Simulation summary

tetragonal AuCuGa₂La (space group No. 129) | DFT-HSE06 (remark: doubtful: it includes the strain energy of another functional's geometry) | energy of formation: -0.61 eV per atom
monoclinic GeNi₂PdPtSi (space group No. 11) | N12 (remark: doubtful: it includes the strain energy of another functional's geometry) | energy of formation: -0.70 eV per atom